Calculated properties

rVV10 gives monoclinic MoF₅ (C2/c) a largest on-site spin moment of 0.578 μ_B. mBEEF gives rhombohedral Sc₆IrO₁₂ (R3̄) a largest on-site spin moment of 1.572 μ_B. HSE03 predicts that tetragonal Sr₂CuFeO₃S(100) surface (P4/nmm) (d_slab = 3.8 Å) has a largest on-site spin moment of 3.834 μ_B. PBEsol+SOC predicts that Cs2CuMnI3Cl3 (Fmm2) has a largest on-site spin moment of 4.107 μ_B and a maximum absolute site-resolved orbital moment m_orb of 0.015 μ_B. r2SCAN gives the (010) surface of La2ScTiO6 (P21/c) (5.7 Å film) (remark: doubtful: the result may have an error that comes from the set-up or the analysis) a largest on-site spin moment of 0.454 μ_B. r2SCAN gives tetragonal HoVO₄ (I4₁/amd) a largest on-site spin moment of 3.933 μ_B. PBEsol predicts that Oᵢ (q = 0) in orthorhombic Mn₅PtNi₆ (Pmmm) (24-site supercell) (remark: doubtful: the result may have an error that comes from the set-up or the analysis) has a largest on-site spin moment of 3.289 μ_B. PBEsol gives tetragonal Mn₂FeNi (I4̄m2) (remark: doubtful: a reported test of magnetic order or of stability may not show what is said of it) a largest on-site spin moment of 2.005 μ_B. mBEEF predicts that tetragonal Sr₂MnTe₂F₂ (P4̄m2) has a largest on-site spin moment of 4.341 μ_B. HSE06 predicts that Y_Mg in wurtzite-derived Mg₂PN₃ (sublattice concentration 1/16) (remark: doubtful: differences from other cells or methods may come from unequal k-meshes, smearings or other settings) has a largest on-site spin moment of 0.233 μ_B. PBEsol gives tetragonal ZrTiSn (I4/mmm) (remark: doubtful) a largest on-site spin moment of 0.216 μ_B. rev-vdW-DF2 predicts that a sheet of CoSb2O3Br2 (remark: not the ground state) has a largest on-site spin moment of 2.495 μ_B. HSE06 predicts that tetragonal Cu₂ZrF₈ (I422) has a largest on-site spin moment of 0.839 μ_B. HSE06 gives the (001) surface of Tl2RuCl2Br4 (C2/m) (11.6 Å film) a largest on-site spin moment of 1.628 μ_B. PBEsol predicts that W_Nb (site 1 of 2) in orthorhombic Ti₃Nb₂VN₆ (Pmm2) (sublattice concentration 1/8) (remark: doubtful: two programs disagree under PBEsol) has a largest on-site spin moment of 0.425 μ_B. HSE06 predicts that the (100) surface of GdCuO3 (Pnma) (9.4 Å film) has a largest on-site spin moment of 6.942 μ_B. LDA+U predicts that a sheet of CrOCl has a largest on-site spin moment of 2.870 μ_B. LDA+U+SOC predicts that Ag2MnSiS4 (I-42m) has a largest on-site spin moment of 4.500 μ_B and a maximum absolute site-resolved orbital moment m_orb of 0.004 μ_B. r2SCAN gives Bi substituting for Sn in TlSnCl3 (R3c) (1 in 6) a largest on-site spin moment of 0.335 μ_B. LDA gives a sheet of tolbachite (CuCl₂) (C2/m) (3-layer) a largest on-site spin moment of 0.458 μ_B. HSE06 gives Ga_In in tetragonal Np₂Pd₂In (P4/mbm) (sublattice concentration 1/6) (remark: not the ground state) a largest on-site spin moment of 3.661 μ_B. HSE06 predicts that a (10-10) film of KCoCl₃ (ca. 12 Å thick, in the ordered crystal's own setting, outermost K sites occupied by Cs) has a largest on-site spin moment of 2.667 μ_B. LDA predicts that Va_Al (q = 0) (site 1 of 2) in monoclinic In₃GaAl₂As₆ (Cm) (36-site supercell) has a largest on-site spin moment of 0.340 μ_B. r2SCAN gives Bi_S (site 2 of 4) in monoclinic SrB₂S₄ (Cc) (sublattice concentration 1/24) (remark: doubtful: the result may have an error that comes from the set-up or the analysis) a largest on-site spin moment of 0.197 μ_B.